DFT results

wurtzite BeO in P6₃mc, interstitial hydrogen complexed with a fluorine-for-oxygen substitution, charge -2, Cs symmetry, local vibrational mode: the 2nd highest of 3; DFT-r2SCAN; harmonic wavenumber: 1948 cm-1; harmonic wavenumber (104-site cell, one k-point): 1923 cm-1; harmonic wavenumber (D in place of the defect's H): 1409 cm-1
(2×1)-reconstructed Si(100) surface with each dimer atom capped by a single H, band of the rock of CH3 bonded to N (mixed with the antisymmetric deformation of CH3 bonded to N; the highest in wavenumber of 3 such; one mode per cell) at the reacting site after the step Si-H* + Mo(NtBu)2(NMe2)2 → Si-Mo(NtBu)2(NMe2)* + HNMe2, slab model with a cell area of 1.2 nm²; r²SCAN+rVV10 (remark: the product may have lower forms); harmonic wavenumber: 1269 cm-1